First-principles data

r2SCAN run on Bi3LuO6 (P31c) finished: net moment = 0.00 μB/atom
r2SCAN run on CrSi3Tc4 (I4/mcm) finished: net moment = 0.00 μB/atom
r2SCAN run on HfO4Zr (Cmmm) finished: net moment = 0.00 μB/atom
r2SCAN run on Er2H6Pd (I4/mmm) (remark: 4f moments left out) finished: net moment = 0.00 μB/atom